| Crystal | Case | Method | Remark | Log10 of the defect's diffusivity in cm²/s (at 100 °C, Fermi level at the conduction band minimum, with trapping at charge 0) | Log10 of the defect's diffusivity in cm²/s (at 200 °C, Fermi level at the conduction band minimum, with trapping at charge 0) | Log10 of the defect's diffusivity in cm²/s (at 300 °C, Fermi level at the conduction band minimum, with trapping at charge 0) | Log10 of the defect's diffusivity in cm²/s (at 400 °C, Fermi level at the conduction band minimum, with trapping at charge 0) |
|---|---|---|---|---|---|---|---|
| an O vacancy in amorphous In-Ga-Zn oxide (In:Ga:Zn = 1:3:2) | 168-atom sample no. 7 | DD-PBE0 + transition-state theory with r²SCAN prefactors | a learned potential made the glass; not checked against measurements | -45.2 | -35.7 | -29.5 | -25.1 |